DFT results

Formula, Space group, System, Theory, Remark, Result
TiS2 (titanium disulfide), I41/amd, "point defect I_S, 1/16 substitution", vdW-DF2, -, substitution energy 0.3 eV
HfS3, P21/m, "Co substituting for S (site 1 of 3), 1 in 24", r²SCAN+rVV10, -, net spin moment of the cell 1 μB; largest spin moment on one atom 1.487 μB
MoTiNb2C4, I-4m2, "(100) surface plane, 8.8 Å thin film", hybrid DFT (HSE06), -, calculated band gap 0.0 eV
Nb2TiZnO8, P2, "point defect V_O^{0} (site 3 of 4), 24-site supercell, all Δμ = 0 relative to the elemental phases", DFT (PBEsol), -, defect formation energy 5.5 eV
Ga2SSeTe, Cc, "(010) surface plane, 10.3 Å thin film", DFT (LDA), -, calculated band gap 0.9 eV
NaPoSe2, I41/amd, "(101) surface, 5.3 Å film", EV93, -, density of states within about 0.2 eV of the Fermi level 0.406 states/eV per atom
Pd6CuIn5, C2/m, -, DFT (r2SCAN), -, lattice constant a 7.898 Å; lattice constant b 13.70 Å; lattice constant c 4.537 Å
ZnPt7Si2, I4/mmm, "point defect Si_i^{0}, periodic cell with 30 atoms", MS-PBEl, -, density of states within about 0.4 eV of the Fermi level 0.384 states/eV per atom
ordered Hg0.5Zn0.5Se, I-42d, -, hybrid DFT (HSE06), -, calculated widest gap near the Fermi level 1.018 eV; calculated gap between filled and empty levels 1.018 eV
CdZn8Se9, P1, pair in the far arrangement, hybrid DFT (HSE06), -, calculated widest gap near the Fermi level 2.192 eV; calculated gap between filled and empty levels 2.192 eV; interaction energy of the pair (negative for attraction) -0.013 eV
Y2Pd4GaGe3, C222, "Bi substituting for Ge (4-fold site), 1 in 9", BEEF-vdW, -, density of states within about 0.4 eV of the Fermi level 0.528 states/eV per atom
Al3GaIn2Sb6, P-4m2, "point defect F_i^{0}, 24-site supercell, all Δμ = 0 relative to the elemental phases", DFT (r2SCAN), -, defect formation energy -2.9 eV
NbVO4, Pmma, "point defect O_i^{0}, periodic cell with 24 atoms", hybrid DFT (HSE06), doubtful: the result may owe much to the strain of another method's geometry, density of states within about 0.4 eV of the Fermi level 0.107 states/eV per atom; spin polarisation near the Fermi level 71.00 %; net spin moment of the cell 5.994 μB; largest spin moment on one atom 1.270 μB
Cs2PbF6, P-3m1, "(10-10) surface, 11.1 Å film", r²SCAN+SOC, -, electron affinity 3.2 eV
Sr3Bi2Se6, R-3m, "neutral Sr-on-Bi antisite, 33-atom cell, from the pure elements", rVV10, -, defect formation energy -2.5 eV
NiScSi3, Cmmm, -, r²SCAN+rVV10, -, energy of formation -0.7 eV per atom
Al4Zn3La2Mg, P-4m2, "point defect V_Zn^{0} (4-fold site), periodic cell with 30 atoms", r²SCAN+D3(BJ), -, density of states within about 0.4 eV of the Fermi level 0.394 states/eV per atom
NbSc2LiO6, R3, "point defect Mo_Nb, 1/4 substitution", PBEsol+U, "doubtful: differences from other cells or methods may come from unequal k-meshes, smearings or other settings", largest spin moment on one atom 0.623 μB
rhombohedral barium bismuthate, -, "point defect Zr_Bi (site 1 of 2), 1/8 substitution", r²SCAN+SOC, doubtful, calculated widest gap near the Fermi level 0.603 eV
AlWO4, Cmmm, "point defect Na_W, 1/4 substitution", DFT (PBEsol), -, density of states within about 0.4 eV of the Fermi level 0.159 states/eV per atom
beta-molybdenum diboride, -, "point defect Ag_Mo, 1/8 substitution", DFT (PBEsol), -, density of states within about 0.4 eV of the Fermi level 0.321 states/eV per atom
MgZnTe2, Pnma, -, DFT (r2SCAN), -, calculated widest gap near the Fermi level 2.141 eV; calculated gap between filled and empty levels 2.141 eV
RbInPo, Cmcm, "(110) surface, 8.9 Å film", DFT (r2SCAN), -, ionization potential 4.2 eV
CuHf3C, Cmcm, "(110) surface plane, 12.6 Å thin film", DFT (r2SCAN), -, surface energy 2.4 J/m²